Computed values

Within GGA-PBEsol, CuZr₂Ti in P4mm (on the lattice of TiMo2Cu) is found to have a computed band gap Eg of 0.00 eV.
MoCo3SiGe3 in P1 (at 5 GPa) was studied in BEEF-vdW, where its DOS within ~0.2 eV of EF equals 0.844 states/eV per atom.
Within MACE-MPA-0 (machine-learned potential), Li₂C₂N₂TeSe in P3m1 is found to have a volume per atom of 25.7 A^3/atom.
IrLaSbO₆ in P312 was studied in vdW-DF2 (remark: doubtful: it includes the strain energy of another functional's geometry), where its formation energy from the elements equals -1.96 eV per atom.
ZnPbTe₂ in R3̄m (at 1.5 GPa) was studied in LDA, where its volume per atom equals 26.2 A^3/atom.
TaAl₂C₂ in C2/m (Immm order) was studied in vdW-DF-cx (remark: doubtful: it includes the strain energy of another functional's geometry), where its energy relative to the C2/c ordering equals 54.98 meV/atom.
Within PET-OMat-S (machine-learned potential), Zn2N in P42/mnm is found to have a formation energy from the elements of 0.32 eV per atom.
C4Cl3CoO4Si in R3 was studied in LDA+U, where its volume per atom equals 16.6 A^3/atom.
TiZrHfSe₆ in Cm was studied in rev-vdW-DF2, where its DOS within ~0.2 eV of EF equals 0.182 states/eV per atom.
In5AlP4Sb2 in Cm (+1% uniaxial strain along [010]) was studied in HSE, where its computed minimum direct band gap equals 0.490 eV.
D019 GaFe₃ was studied in GAM, where its net magnetization equals 1.94 μB/atom.
Within GGA-PBEsol, Ba4Hg2AsP3 in P1 (P1 order with 44% unlike pairs) (remark: doubtful: it relaxed to a cell whose proportions differ from the given one's by over 8%) is found to have a formation energy from the elements of -0.89 eV per atom.